Calculated properties

1. hexagonal MgMoN2 [P-6m2, no. 187]: DFT-r2SCAN density ρ 6.35 g/cc, E_compound − E_competing phases 21 meV/atom, crystal binding energy relative to isolated atoms 5.27 eV per atom
2. B2 HfRu [Pm-3m, no. 221]: DFT-r2SCAN density ρ 13.77 g/cc, E_compound − E_competing phases -289 meV/atom, crystal binding energy relative to isolated atoms 7.19 eV per atom, DOS(E_F) 0.17 per eV per atom
3. cubic Co3Ga4Mn [Im-3m, no. 229]: OFR2 density ρ 9.09 g/cc, DOS(E_F) 0.72 per eV per atom
4. orthorhombic CGa2Ta4 [Pbam, no. 55]: DFT-r2SCAN density ρ 13.21 g/cc, E_compound − E_competing phases 120 meV/atom, crystal binding energy relative to isolated atoms 6.83 eV per atom, DOS(E_F) 0.37 per eV per atom
5. half-Heusler CoSbZr: r²SCAN+rVV10 density ρ 8.17 g/cc, E_compound − E_competing phases -220 meV/atom, crystal binding energy relative to isolated atoms 5.37 eV per atom
6. K8Mg8IrBi7 [P4mm]: r²SCAN+rVV10 density ρ 4.68 g/cc, E_compound − E_competing phases 92 meV/atom, crystal binding energy relative to isolated atoms 2.46 eV per atom
7. orthorhombic FMoN [Pmma, no. 51]: DFT-r2SCAN density ρ 6.23 g/cc, E_compound − E_competing phases 138 meV/atom, crystal binding energy relative to isolated atoms 5.10 eV per atom, DOS(E_F) 0.29 per eV per atom
8. rhombohedral Ba3NaNbO6 [R-3c, no. 167]: DFT-r2SCAN density ρ 5.68 g/cc, E_compound − E_competing phases -51 meV/atom, crystal binding energy relative to isolated atoms 5.71 eV per atom
9. Ba6V12O35(O2) [P1]: DFT-r2SCAN density ρ 3.96 g/cc, E_compound − E_competing phases 21 meV/atom
10. MnO [P42/mnm]: DFT-r2SCAN density ρ 4.36 g/cc, E_compound − E_competing phases 34 meV/atom, crystal binding energy relative to isolated atoms 4.90 eV per atom; vs experiment: MnO (Fm-3m): cohesive energy = 915.1 kJ/mol (enthalpy of atomisation at 298 K); MnO (manganosite, Fm-3m): density = 5.364 g/cm³
11. CsLiGa2Te2Se2 [P2]: r²SCAN+rVV10 density ρ 4.36 g/cc, E_compound − E_competing phases 111 meV/atom, crystal binding energy relative to isolated atoms 3.22 eV per atom
12. La3Si2 [R-3]: DFT-r2SCAN density ρ 5.28 g/cc, E_compound − E_competing phases 53 meV/atom, crystal binding energy relative to isolated atoms 4.89 eV per atom, DOS(E_F) 0.67 per eV per atom; vs experiment: La3Si2 (P4/mbm): density = 5.633 g/cm³ (X-ray)
13. rhombohedral KNdTe2 [R-3m, no. 166]: DFT-r2SCAN density ρ 4.82 g/cc, E_compound − E_competing phases -145 meV/atom
14. AlTi3N4 [Pm-3m]: DFT-r2SCAN density ρ 5.07 g/cc, E_compound − E_competing phases 169 meV/atom, crystal binding energy relative to isolated atoms 6.30 eV per atom, DOS(E_F) 0.37 per eV per atom
15. trigonal Mo5N3Pd2 [P3m1, no. 156], no spin: DFT-r2SCAN density ρ 10.00 g/cc, crystal binding energy relative to isolated atoms 5.39 eV per atom, DOS(E_F) 0.605 per eV per atom
16. Ba2ScWO6 [Fm-3m]: DFT-r2SCAN density ρ 7.27 g/cc, E_compound − E_competing phases 28 meV/atom, crystal binding energy relative to isolated atoms 6.47 eV per atom, DOS(E_F) 0.27 per eV per atom
17. LiZn8Be6AlS16 [P1]: r²SCAN+rVV10 density ρ 3.37 g/cc, E_compound − E_competing phases 33 meV/atom, crystal binding energy relative to isolated atoms 3.96 eV per atom
18. tetragonal Ba4LaS5 [I4/m, no. 87]: r²SCAN+rVV10 density ρ 4.59 g/cc, E_compound − E_competing phases 32 meV/atom, crystal binding energy relative to isolated atoms 5.26 eV per atom, DOS(E_F) 0.26 per eV per atom
19. tetragonal Ta2Te [P4/nmm, no. 129]: r²SCAN+rVV10 density ρ 12.58 g/cc, crystal binding energy relative to isolated atoms 6.65 eV per atom, DOS(E_F) 0.815 per eV per atom
20. hexagonal AlNiO7Tb3 [P63, no. 173]: r²SCAN+U density ρ 7.72 g/cc, E_compound − E_competing phases 61 meV/atom
21. rhombohedral Ca2MgSnTe4 [R-3m, no. 166]: r²SCAN+rVV10 density ρ 4.98 g/cc, E_compound − E_competing phases 47 meV/atom, crystal binding energy relative to isolated atoms 3.71 eV per atom
22. TiH6C2P2O6 [P63]: r²SCAN+rVV10 density ρ 1.88 g/cc, E_compound − E_competing phases -7 meV/atom, crystal binding energy relative to isolated atoms 4.97 eV per atom
23. orthorhombic N18Ta3W8 [Amm2, no. 38]: DFT-PBEsol density ρ 12.19 g/cc, E_compound − E_competing phases 21 meV/atom, DOS(E_F) 0.23 per eV per atom
24. orthorhombic AsPtSb [Pnma, no. 62]: DFT (LDA) density ρ 10.21 g/cc, E_compound − E_competing phases 161 meV/atom, DOS(E_F) 0.25 per eV per atom